{"compound": "C2 N4 Si1", "space_group": "Pn-3m, cubic", "system": "biaxially strained by +3.6% in the (111) plane, cell otherwise fixed", "method": "G0W0+BSE", "remark": "doubtful: the result may have an error that comes from the set-up or the analysis", "median optical excitation energy [eV]": 7.607}